DFT results

Calculations on Hg2STe [P3m1, No. 156] (+1% [0001] uniaxial strain) with Stillinger-Weber (force field) yield an energy relative to the unstrained structure of 0.496 meV per atom and a σ_uniaxial (tensile > 0) of 0.548 GPa. With rev-vdW-DF2, we obtain for Mo2S3Se [P3m1, No. 156] (+3% [1-100] uniaxial strain) an energy relative to the unstrained structure of 9.560 meV per atom and a σ_uniaxial (tensile > 0) of 5.359 GPa. With MACE-MPA-0 (machine-learned potential), we obtain for edgarbaileyite (Hg6Si2O7) (under biaxial strain of +1% in the (010) plane) an energy relative to the unstrained structure of 1.677 meV per atom and an average of the two in-plane principal stresses (tension taken as positive) of 1.464 GPa. Calculations on wurtzite CdS [P63mc] (-1.5% biaxial strain in the (0001) plane) with PET-OMat-S (machine-learned potential) yield an energy relative to the unstrained structure of 3.315 meV per atom and an average of the two in-plane principal stresses (tension taken as positive) of -1.365 GPa. Calculations on RuO4 [C2/c, No. 15] (under biaxial strain of +1.5% in the (100) plane) with r²SCAN+D3(BJ) yield an energy relative to the unstrained structure of 0.155 meV per atom and an average of the two in-plane principal stresses (tension taken as positive) of 0.423 GPa. Calculations on Nb3Te4 [P63/m, No. 176] (under biaxial strain of +1.5% in the (0001) plane) with SevenNet-l3i5 (machine-learned potential) yield an energy relative to the unstrained structure of 2.398 meV per atom and an average of the two in-plane principal stresses (tension taken as positive) of 0.949 GPa. With Stillinger-Weber (force field), we obtain for Cd5S3Se2 [R3m, No. 160] (under biaxial strain of -1.5% in the (11-20) plane) an energy relative to the unstrained structure of 4.535 meV per atom and an average of the two in-plane principal stresses (tension taken as positive) of -1.893 GPa. Calculations on a sheet of SnS (+3.2% uniaxial strain along a shortest lattice vector, other dimensions held) with PBEsol yield an energy relative to the unstrained structure of 5.661 meV per atom and a uniaxial stress as force per unit width (positive for tension) of 1.353 N/m. With PBEsol, we obtain for Sn2CdPb3S6 [Cmmm, No. 65] (under biaxial strain of +1.5% in the (100) plane) an energy relative to the unstrained structure of 4.777 meV per atom and an average of the two in-plane principal stresses (tension taken as positive) of 2.114 GPa. Calculations on Ge3Si3N8 [P-6, No. 174] (under biaxial strain of +0.75% in the (0001) plane) with PET-OMat-S+D3(BJ) (machine-learned potential) yield an energy relative to the unstrained structure of 1.815 meV per atom and an average of the two in-plane principal stresses (tension taken as positive) of 3.373 GPa. With PET-OMAD-S (machine-learned potential), we obtain for PbAu2P2 [Cmcm, No. 63] (under biaxial strain of -1.5% in the (001) plane) an energy relative to the unstrained structure of 5.346 meV per atom and an average of the two in-plane principal stresses (tension taken as positive) of -2.823 GPa. Calculations on Ti3NiCu2S8 [R-3m, No. 166] (under biaxial strain of +1.6% in the (0001) plane) with CHGNet 0.3.0 (machine-learned potential) yield an energy relative to the unstrained structure of 2.579 meV per atom and an average of the two in-plane principal stresses (tension taken as positive) of 1.496 GPa. With PET-OMat-S (machine-learned potential), we obtain for Si5Ge2Sn3 [Cm, No. 8] (under biaxial strain of +2% in the (001) plane) an energy relative to the unstrained structure of 6.474 meV per atom and an average of the two in-plane principal stresses (tension taken as positive) of 1.984 GPa. Calculations on PdTeSe [P21/c, No. 14] (-0.8% [001] uniaxial strain) with SevenNet-0 (machine-learned potential) (remark: doubtful: this method may have relaxed the cell to another structure than the given one) yield an energy relative to the unstrained structure of 0.088 meV per atom and a σ_uniaxial (tensile > 0) of -0.161 GPa. With SevenNet-l3i5 (machine-learned potential), we obtain for murashkoite (FeP) (under biaxial strain of +2% in the (010) plane) an energy relative to the unstrained structure of 6.313 meV per atom and an average of the two in-plane principal stresses (tension taken as positive) of 4.718 GPa. With PET-MAD-S 1.6 (machine-learned potential), we obtain for SnTiBa2O6 [P4/mmm, No. 123] (under biaxial strain of -2% in the (110) plane) an energy relative to the unstrained structure of 12.38 meV per atom and an average of the two in-plane principal stresses (tension taken as positive) of -7.631 GPa.